First-principles data

We ran DD-r²SCAN on Rh(Hf) in m-hafnia (total spin moment of 1 μB in the -4 charge state and 0 μB in the -5 charge state) (remark: one charge is never the lowest (negative U); such values missed their lab check) and found that its E_opt (vertical), electron photoionization to the conduction band from charge -5 is 2.04 eV.